{"compound": "monoclinic Hf3OS5", "space_group": "Cm", "system": "carriers: electrons", "method": "HSE06 with spin-orbit coupling where it matters, over all directions", "electron effective mass [m_e]": 0.68}
{"compound": "orthorhombic BeAu2SiS4", "space_group": "I222", "method": "r²SCAN", "formation energy [eV/atom]": -0.58}
{"compound": "tetragonal Be2ThGeN4", "space_group": "I-42m", "method": "r²SCAN", "volume [Å³/atom]": 10.9}
{"compound": "cubic LiFeAl4O8", "space_group": "F-43m", "method": "r²SCAN+U", "bulk modulus [GPa]": 191}
{"compound": "monoclinic Dy9S8F11", "space_group": "C2/m", "system": "(010)-oriented surface", "method": "r²SCAN+rVV10", "surface energy [J/m2]": 0.70}
{"compound": "monoclinic Na2LaTcO6", "space_group": "P21", "method": "r²SCAN", "volume [Å³/atom]": 13.0}
{"compound": "triclinic In4B9Se9", "space_group": "P-1", "method": "r²SCAN", "magnetic moment [μB/atom]": 0.00}
{"compound": "monoclinic ordered Ge0.875Si0.125", "space_group": "Pm", "method": "r²SCAN", "density [g/cm³]": 4.83, "energy above competing phases [meV/atom]": 40, "cohesive energy [eV/atom]": 3.94}
{"compound": "orthorhombic Cs4TeI2", "space_group": "Cmmm", "method": "r²SCAN", "magnetic moment [μB/atom]": 0.00}
{"compound": "monoclinic Y8Pt8O27", "space_group": "Cm", "method": "r²SCAN", "density [g/cm³]": 8.56, "energy above competing phases [meV/atom]": 39, "cohesive energy [eV/atom]": 5.84}
{"compound": "monoclinic Pb2GeTa4O13", "space_group": "P21", "system": "(001)-oriented surface", "method": "r²SCAN", "ionization potential [eV]": 6.47}
{"compound": "monoclinic LiYMgWN4", "space_group": "Pc", "method": "HSE06", "calculated least direct gap [eV]": 4.39, "calculated band gap with spin-orbit coupling [eV]": 4.10}
{"compound": "monoclinic ordered Cd2In0.5Ga0.5AsS2", "space_group": "Cm", "method": "r²SCAN+rVV10", "bulk modulus [GPa]": 63}
{"compound": "monoclinic ordered Na2In0.5Ga1.5BiSb7", "space_group": "Pm", "system": "(101)-oriented surface", "method": "r²SCAN+rVV10", "remark": "may be polar", "surface energy [J/m2]": 0.54}
{"compound": "monoclinic Ni4VO4(PO4)F2", "space_group": "Cc", "method": "r²SCAN+U", "formation energy [eV/atom]": -1.98}
{"compound": "ZrTiN2", "space_group": "I41/amd", "system": "spin-orbit: if heavy", "method": "r²SCAN", "logarithmic mean energy of the phonons that couple in r2SCAN, with any correction for spin-orbit coupling [meV]": 24.1, "London penetration depth without defects [nm]": 37, "coherence length without defects in r2SCAN, with any correction for spin-orbit coupling [nm]": 28, "spread of the superconducting gap over the Fermi surface in r2SCAN, with any correction for spin-orbit coupling [%]": 32, "product of λ and the phonons' mean square energy in r2SCAN, with any correction for spin-orbit coupling [meV²]": 1143}
{"compound": "Nb6AlSn", "space_group": "Pm-3", "system": "(221) surface", "method": "PBEsol", "work function [eV]": 3.96}
{"compound": "orthorhombic CdZnInOF5", "space_group": "Pca21", "method": "r²SCAN+rVV10, without spin-orbit coupling, over all directions", "electron effective mass [m_e]": 0.37}
{"compound": "La2YMg2", "space_group": "I4/mmm", "system": "(001) surface", "method": "PBEsol", "work function [eV]": 2.71}
{"compound": "trigonal YScNbN3", "space_group": "P3m1", "method": "r²SCAN", "bulk modulus [GPa]": 230}
{"compound": "RbTiO(NO3)3", "space_group": "P21/c", "method": "r²SCAN+rVV10", "magnetic moment [μB/atom]": 0.00}
{"compound": "hexagonal W2PN", "space_group": "P-6m2", "method": "r²SCAN", "volume [Å³/atom]": 12.2}
{"compound": "layered LiCoO2", "space_group": "R-3m", "system": "double counting: following, kelvin: 600", "method": "r²SCAN+DMFT at 600 K", "magnetic ions' share of the states at the poorer edge of the gap by DMFT, taken as 0 if there is no gap or a wide band sets it [%]": 0.00}
{"compound": "cubic TiNi", "space_group": "Fd-3m", "system": "nonmagnetic calculation", "expt.": "TiNi (austenite, Pm-3m): Young's modulus 83 GPa (approximate); TiNi (phase not stated): shear modulus 27 GPa (parent (austenite) phase)", "method": "r²SCAN", "shear modulus [GPa]": 57.1, "Young's modulus [GPa]": 154}